According to DFT (r2SCAN), a Zn atom (bonded to 4 O; 3.99 Å from the defect) at an O vacancy with one H 2.6 Å away (charge -1; as H on metal; the missing O was bonded to 1 Ga and 3 Zn; the metals nearest to the vacant site are Ga at 1.5 Å, Zn at 1.7 Å, Zn at 1.8 Å, Zn at 3.0 Å and Ga at 3.3 Å) in amorphous In-Ga-Zn-O (In:Ga:Zn = 1:3:2) (remark: such values missed their lab check; a learned potential made the glass; metals trap two of the electrons, and in HSE06 such forms are almost never as stable as charge +1) has an electric quadrupole interaction constant C_Q(⁶⁷Zn) of 23.6 MHz and a η (EFG) of 0.77.

At the HSE06 on r2SCAN geometries level, a Zn atom (bonded to 4 O; 2.29 Å from the defect) at an O vacancy with two H 4.1 and 4.2 Å away (charge 0; as two H on metals; the missing O was bonded to 4 In; the metals nearest to the vacant site are In at 2.3 Å, In at 2.6 Å, In at 2.6 Å, In at 2.8 Å and Zn at 3.0 Å) in non-crystalline In-Zn oxide of metal composition In:Zn = 1:2 (remark: such values missed their lab check; a learned potential made the glass; the sign means little, as η is near 1) shows an electric quadrupole interaction constant C_Q(⁶⁷Zn) of -24.9 MHz.

According to HSE06 on r2SCAN geometries, a Zn atom (bonded to 4 O; 2.52 Å from the defect) at interstitial H (charge -1; as a hydroxyl; nearest metals Zn at 2.5 Å, Zn at 2.6 Å, Zn at 2.7 Å, Zn at 2.8 Å and Zn at 2.9 Å) in non-crystalline Ga-Zn oxide of metal composition Ga:Zn = 1:5 (remark: such values missed their lab check; a learned potential made the glass; metals trap two of the electrons, and in HSE06 such forms are almost never as stable as charge +1; includes a lasting rearrangement of the glass) has an electric quadrupole interaction constant C_Q(⁶⁷Zn) of 29.0 MHz.

According to HSE06 on r2SCAN geometries, a Zn atom (with a share of the trapped electrons; neighbours O at 1.89, 2.04 and 2.14 Å; nearest metal Zn at 2.39 Å; 3.36 Å from the defect) at interstitial H (charge -1; as a hydroxyl; nearest metals Zn at 2.2 Å, Zn at 2.4 Å, Ga at 2.4 Å, Zn at 2.7 Å and Zn at 2.8 Å) in amorphous In-Ga-Zn-O (In:Ga:Zn = 1:3:6) (remark: such values missed their lab check; a learned potential made the glass; metals trap two of the electrons, and in HSE06 such forms are almost never as stable as charge +1; includes a lasting rearrangement of the glass; the sign means little, as η is near 1) has an electric quadrupole interaction constant C_Q(⁶⁷Zn) of -24.2 MHz and a η (EFG) of 0.93.

According to DFT (r2SCAN), a Zn atom (bonded to 5 O; 3.54 Å from the defect) at an O vacancy holding one H (charge +1; as H on metal; the missing O was bonded to 1 In and 2 Ga; nearest metals Ga at 1.7 Å, In at 2.7 Å, Ga at 2.9 Å, Ga at 3.0 Å and Zn at 3.1 Å) in amorphous In-Ga-Zn-O (In:Ga:Zn = 1:2:1) (remark: such values missed their lab check; a learned potential made the glass) has an electric quadrupole interaction constant C_Q(⁶⁷Zn) of 15.6 MHz and a η (EFG) of 0.69.

At the DFT (r2SCAN) level, a Zn atom (with a share of the trapped electrons; neighbours O at 1.97, 1.99 and 2.21 Å; nearest metal Ga at 2.34 Å; 2.04 Å from the defect) at an O vacancy (charge 0; the missing O was bonded to 1 In, 1 Ga and 2 Zn; nearest metals Ga at 1.7 Å, Zn at 2.0 Å, In at 2.4 Å, Zn at 2.5 Å and Ga at 3.2 Å) in amorphous In-Ga-Zn oxide (In:Ga:Zn = 3:2:1) (remark: such values missed their lab check; a learned potential made the glass) shows an electric quadrupole interaction constant C_Q(⁶⁷Zn) of 27.1 MHz and a η (EFG) of 0.52.

At the DFT (r2SCAN) level, a Zn atom (bonded to 4 O; 3.03 Å from the defect) at an O vacancy with one H 2.2 Å away (charge -1; as H on metal; the missing O was bonded to 1 Ga and 3 Zn; the metals nearest to the vacant site are Ga at 1.5 Å, Zn at 1.7 Å, Zn at 1.8 Å, Zn at 2.0 Å and Ga at 3.3 Å) in non-crystalline Ga-Zn oxide of metal composition Ga:Zn = 1:1 (remark: such values missed their lab check; a learned potential made the glass; metals trap two of the electrons; the sign means little, as η is near 1) shows an electric quadrupole interaction constant C_Q(⁶⁷Zn) of -22.9 MHz and a η (EFG) of 0.94.

At the HSE06 on r2SCAN geometries level, a Zn atom (bonded to 4 O; 2.34 Å from the defect) at interstitial H (charge -1; as H on metal; nearest metals Ga at 1.7 Å, Zn at 1.8 Å, Zn at 2.3 Å, Ga at 2.4 Å and Ga at 3.5 Å) in amorphous In-Ga-Zn-O (In:Ga:Zn = 1:1:2) (remark: such values missed their lab check; a learned potential made the glass; usually not the lowest form at this charge) shows an electric quadrupole interaction constant C_Q(⁶⁷Zn) of -18.1 MHz.

According to HSE06 on r2SCAN geometries, a Zn atom (with a share of the trapped electrons; neighbours O at 1.99, 2.00 and 2.06 Å; nearest metal Ga at 2.56 Å; 4.32 Å from the defect) at interstitial H (charge -1; as a hydroxyl; nearest metals Ga at 2.4 Å, Ga at 2.4 Å, Ga at 2.7 Å, Zn at 2.8 Å and Ga at 3.1 Å) in amorphous Ga-Zn oxide (Ga:Zn = 2:1) (remark: such values missed their lab check; a learned potential made the glass; metals trap two of the electrons; includes a lasting rearrangement of the glass; the sign means little, as η is near 1) has an electric quadrupole interaction constant C_Q(⁶⁷Zn) of -13.4 MHz and a η (EFG) of 0.92.

At the LAK on r2SCAN geometries level, a Zn atom (bonded to 4 O; 3.77 Å from the defect) at an O vacancy (charge 0; the missing O was bonded to 3 Ga; nearest metals Ga at 1.4 Å, Ga at 1.7 Å, Ga at 2.4 Å, Zn at 3.4 Å and Zn at 3.7 Å) in non-crystalline Ga-Zn oxide of metal composition Ga:Zn = 1:2 (remark: such values missed their lab check; a learned potential made the glass; includes a lasting rearrangement of the glass) shows an electric quadrupole interaction constant C_Q(⁶⁷Zn) of -14.3 MHz.

According to HSE06 on r2SCAN geometries, a Zn atom (bonded to 3 O; to 5 O without the defect; 2.27 Å from the defect) at an O vacancy with one H 4.0 Å away (charge +1; as H on metal; the missing O was bonded to 1 In and 2 Zn; the metals nearest to the vacant site are Zn at 1.8 Å, In at 2.2 Å, Zn at 2.3 Å, In at 2.8 Å and Ga at 3.1 Å) in a-InGaZnO₄ obtained at a quenching rate of 270 K ps⁻¹ (remark: such values missed their lab check; a learned potential made the glass; includes a lasting rearrangement of the glass) has an electric quadrupole interaction constant C_Q(⁶⁷Zn) of 48.8 MHz.

According to LAK on r2SCAN geometries, a Zn atom (bonded to 3 O and 1 H; to 4 O without the defect; 2.09 Å from the defect) at an O vacancy holding one H (charge +1; as H on metal; the missing O was bonded to 4 Zn; nearest metals Zn at 1.9 Å, Zn at 2.0 Å, Zn at 2.1 Å, Zn at 2.1 Å and Zn at 3.5 Å) in amorphous In-Zn oxide (In:Zn = 1:5) (remark: such values missed their lab check; a learned potential made the glass; the sign means little, as η is near 1) has an electric quadrupole interaction constant C_Q(⁶⁷Zn) of -43.5 MHz.

At the LAK on r2SCAN geometries level, a Zn atom (bonded to 4 O; 3.69 Å from the defect) at an O vacancy (charge +2; the missing O was bonded to 1 In and 2 Zn; nearest metals Zn at 2.1 Å, Zn at 2.1 Å, In at 2.5 Å, In at 3.4 Å and Zn at 3.5 Å) in non-crystalline In-Zn oxide of metal composition In:Zn = 1:1 (remark: such values missed their lab check; a learned potential made the glass) shows an electric quadrupole interaction constant C_Q(⁶⁷Zn) of 24.9 MHz.

According to DFT (r2SCAN), a Zn atom (bonded to 4 O; 3.61 Å from the defect) at an O vacancy holding one H (charge -1; as H on metal; the missing O was bonded to 1 In and 3 Zn; nearest metals Zn at 1.9 Å, Zn at 2.0 Å, Zn at 2.1 Å, In at 2.2 Å and Zn at 3.1 Å) in non-crystalline In-Zn oxide of metal composition In:Zn = 1:3 (remark: such values missed their lab check; a learned potential made the glass; it may ionize in a larger cell; metals trap two of the electrons, and in HSE06 such forms are almost never as stable as charge +1) has an electric quadrupole interaction constant C_Q(⁶⁷Zn) of -17.0 MHz and a η (EFG) of 0.47.

At the HSE06 on r2SCAN geometries level, a Zn atom (neighbours O at 1.92, 1.92 and 2.03 Å; H at 1.70 Å; nearest metal Ga at 2.96 Å; 1.7 Å from the defect) at an O vacancy holding one H (charge -1; as H on metal; the missing O was bonded to 2 In and 2 Zn; nearest metals Zn at 1.8 Å, Zn at 1.9 Å, In at 2.4 Å, In at 3.1 Å and Zn at 3.5 Å) in amorphous In-Ga-Zn-O (In:Ga:Zn = 2:1:3) (remark: such values missed their lab check; a learned potential made the glass; the structure isn't a minimum in HSE06; it may ionize in a larger cell; metals trap two of the electrons, and in HSE06 such forms are almost never as stable as charge +1) shows an electric quadrupole interaction constant C_Q(⁶⁷Zn) of 23.3 MHz and a η (EFG) of 0.63.

At the HSE06 on r2SCAN geometries level, a Zn atom (bonded to 3 O; to 4 O without the defect; 1.68 Å from the defect) at an O vacancy (charge 0; the missing O was bonded to 2 Ga and 1 Zn; nearest metals Ga at 1.6 Å, Zn at 1.7 Å, Ga at 2.2 Å, Ga at 2.6 Å and In at 3.3 Å) in amorphous In-Ga-Zn oxide (In:Ga:Zn = 1:4:1) (remark: such values missed their lab check; a learned potential made the glass; the sign means little, as η is near 1) shows an electric quadrupole interaction constant C_Q(⁶⁷Zn) of 18.2 MHz.